Calculated properties

1T-TiSe2 in P-3m1, scheme: MBD-FI, parts: layers by HSE06+TS (on r2SCAN+rVV10's structures) → exfoliation energy from HSE06 with the Tkatchenko–Scheffler correction 31.45 meV Å⁻²
Na2Mg(SO3)2·2H2O in #2, scheme: MBD-FI, parts: layers by HSE06+TS (on r2SCAN+rVV10's structures) (remark: unreliable with an alkali metal) → exfoliation energy from HSE06 with the Tkatchenko–Scheffler correction 47.3 meV Å⁻²
ZrSBr in #59, scheme: MBD-FI, parts: layers by HSE06+TS (on r2SCAN+rVV10's structures) → exfoliation energy from HSE06 with the Tkatchenko–Scheffler correction 24.1 meV Å⁻²
GeSb2Te4 in #160, scheme: MBD-FI, parts: layers by HSE06+TS (on r2SCAN+rVV10's structures) → exfoliation energy from HSE06 with the Tkatchenko–Scheffler correction 19.0 meV Å⁻²
VSe2 in #194, scheme: MBD-FI, parts: layers by HSE06+TS (on r2SCAN+rVV10's structures) → exfoliation energy from HSE06 with the Tkatchenko–Scheffler correction 29.23 meV Å⁻²
SrSn2O3 in Pcca, scheme: MBD-FI, parts: layers by HSE06+TS (on r2SCAN+rVV10's structures, with its gain from restacking) → exfoliation energy from HSE06 with the Tkatchenko–Scheffler correction 24.0 meV Å⁻²
Bi2Sn3Te6 in R-3m, scheme: MBD-FI, parts: layers by HSE06+TS (on r2SCAN+rVV10's structures) → exfoliation energy from HSE06 with the Tkatchenko–Scheffler correction 15.5 meV Å⁻²
1T-HfSe2, scheme: MBD-FI, parts: layers by HSE06+TS → exfoliation energy from HSE06 with the Tkatchenko–Scheffler correction 26.3 meV Å⁻²
PdI2O6 in #61, scheme: MBD-FI, parts: layers by HSE06+TS (on r2SCAN+rVV10's structures) → exfoliation energy from HSE06 with the Tkatchenko–Scheffler correction 38.8 meV Å⁻²
SnPbS2 in #26, scheme: MBD-FI, parts: layers by HSE06+TS (on r2SCAN+rVV10's structures) → exfoliation energy from HSE06 with the Tkatchenko–Scheffler correction 34.3 meV Å⁻²
WSeS in #164, scheme: MBD-FI, parts: layers by HSE06+TS (on r2SCAN+rVV10's structures) → exfoliation energy from HSE06 with the Tkatchenko–Scheffler correction 33.4 meV Å⁻²
Li2TeO3 in #15, scheme: MBD-FI, parts: layers by HSE06+TS (on r2SCAN+D4's structures) (remark: unreliable with an alkali metal) → exfoliation energy from HSE06 with the Tkatchenko–Scheffler correction 52.3 meV Å⁻²
ZrOTe in P4/nmm, scheme: MBD-FI, parts: layers by HSE06+TS (on r2SCAN+D4's structures) → exfoliation energy from HSE06 with the Tkatchenko–Scheffler correction 36.7 meV Å⁻²
3R-NbS2 in #160, scheme: MBD-FI, parts: layers by HSE06+TS (on r2SCAN+rVV10's structures) → exfoliation energy from HSE06 with the Tkatchenko–Scheffler correction 35.6 meV Å⁻²
In3Te4 in #166, scheme: MBD-FI, parts: layers by HSE06+TS (on r2SCAN+rVV10's structures) → exfoliation energy from HSE06 with the Tkatchenko–Scheffler correction 20.68 meV Å⁻²
W2TiO8 in #164, scheme: MBD-FI, parts: layers by HSE06+TS → exfoliation energy from HSE06 with the Tkatchenko–Scheffler correction 43.9 meV Å⁻²
arupite (Ni3(PO4)2·8H2O), scheme: MBD-FI, parts: layers by HSE06+TS (on r2SCAN+U+rVV10's structures) → exfoliation energy from HSE06 with the Tkatchenko–Scheffler correction 54.2 meV Å⁻²
BiBr2F in #71, scheme: MBD-FI, parts: layers by HSE06+TS (on r2SCAN+rVV10's structures) → exfoliation energy from HSE06 with the Tkatchenko–Scheffler correction 7.7 meV Å⁻²
PbIF in P4/nmm, scheme: MBD-FI, parts: layers by HSE06+TS (on r2SCAN+rVV10's structures) → exfoliation energy from HSE06 with the Tkatchenko–Scheffler correction 15.0 meV Å⁻²
CrSiTe3 in #148, scheme: MBD-FI, parts: layers by HSE06+TS (on r2SCAN+rVV10's structures) → exfoliation energy from HSE06 with the Tkatchenko–Scheffler correction 20.3 meV Å⁻²
AlAsSe3 in #36, scheme: MBD-FI, parts: layers by HSE06+TS (on r2SCAN+rVV10's structures) → exfoliation energy from HSE06 with the Tkatchenko–Scheffler correction 18.8 meV Å⁻²
Hf3Te2 in I4/mmm, scheme: MBD-FI, parts: layers by HSE06+TS (on r2SCAN+D4's structures) → exfoliation energy from HSE06 with the Tkatchenko–Scheffler correction 52.2 meV Å⁻²
beta-TeO2, scheme: MBD-FI, parts: layers by HSE06+TS (on r2SCAN+D4's structures) → exfoliation energy from HSE06 with the Tkatchenko–Scheffler correction 23.4 meV Å⁻²
TiZrSe4 in #10, scheme: MBD-FI, parts: layers by HSE06+TS → exfoliation energy from HSE06 with the Tkatchenko–Scheffler correction 31.4 meV Å⁻²
3R-TaS2, scheme: MBD-FI, parts: layers by HSE06+TS → exfoliation energy from HSE06 with the Tkatchenko–Scheffler correction 33.2 meV Å⁻²
tetradymite Bi2Te2S, scheme: MBD-FI, parts: layers by HSE06+TS (on r2SCAN+rVV10's structures) → exfoliation energy from HSE06 with the Tkatchenko–Scheffler correction 15.7 meV Å⁻²
Mg3Si2O5(OH)4 in P31m, scheme: MBD-FI, parts: layers by HSE06+TS (on r2SCAN+rVV10's structures) → exfoliation energy from HSE06 with the Tkatchenko–Scheffler correction 49.3 meV Å⁻²
MoZnTeO6 in #18, scheme: MBD-FI, parts: layers by HSE06+TS (on r2SCAN+rVV10's structures) → exfoliation energy from HSE06 with the Tkatchenko–Scheffler correction 31.3 meV Å⁻²
MoMnTeO6 in #18, scheme: MBD-FI, parts: layers by HSE06+TS (on r2SCAN+U+rVV10's structures) → exfoliation energy from HSE06 with the Tkatchenko–Scheffler correction 32.6 meV Å⁻²
AlGeTe in #166, scheme: MBD-FI, parts: layers by HSE06+TS (on r2SCAN+rVV10's structures) → exfoliation energy from HSE06 with the Tkatchenko–Scheffler correction 18.9 meV Å⁻²
Pb2Cu2Ca3P4 in #164, scheme: MBD-FI, parts: layers by HSE06+TS → exfoliation energy from HSE06 with the Tkatchenko–Scheffler correction 34.4 meV Å⁻²
Mg7Sb10O18Br8 in #2, scheme: MBD-FI, parts: layers by HSE06+TS (on r2SCAN+U+rVV10's structures) → exfoliation energy from HSE06 with the Tkatchenko–Scheffler correction 17.9 meV Å⁻²